DFT results

4H-carborundum (P6_3mc), N-C pair (N_C–C_Si), 4H polytype, charge 0, spin 1/2, on the hexagonal site of C and the quasi-cubic site of Si, about Cs symmetry, nucleus: C with 1 C at 1.57 Å and 3 Si at 1.90 to 1.95 Å, 1.57 Å from the atom with the most spin, mean of 2 alike by DD-PBE0 on HSE06 geometries -> A_iso(¹³C) -18.1 MHz, b(¹³C) (where A∥ = a + 2b) 2.20 MHz, atomic spin population (Voronoi partitioning) 0.021 electrons
cubic carbon (Fd-3m), substitutional Tc atom, charge 0, spin 1/2, about D2d symmetry, nucleus: C with 4 C at 1.52 to 1.54 Å, 5.06 Å from the atom with the most spin, mean of 4 alike by PBEsol on HSE06 geometries -> A_iso(¹³C) 2.50 MHz, b(¹³C) (where A∥ = a + 2b) 0.26 MHz, atomic spin population (Voronoi partitioning) 0.002 electrons